First-principles data

r2SCAN meta-GGA gives MgNi4As2 [P42/mnm] an elastic constant (C11) of 179 GPa, an elastic constant (C12) of 132 GPa, an elastic constant (C13) of 124 GPa, an elastic constant (C33) of 242 GPa, an elastic constant (C44) of 50.3 GPa and an elastic constant (C66) of 53.7 GPa.
r2SCAN meta-GGA predicts that EuIr2B2 [Fddd] has an elastic constant (C44) of 69.2 GPa, an elastic constant (C55) of 99.1 GPa and an elastic constant (C66) of 85.9 GPa.
r2SCAN meta-GGA predicts that Ti7Ga2 [P-3m1] has an elastic constant (C11) of 175 GPa, an elastic constant (C12) of 91.4 GPa, an elastic constant (C13) of 62.3 GPa, an elastic constant (C33) of 196 GPa, an elastic constant (C44) of 55.3 GPa and an elastic constant (C14) of 17.5 GPa.
r2SCAN meta-GGA gives potassium tetrafluoroaluminate (KAlF4) [P21/m] an elastic constant (C46) of 0.5 GPa.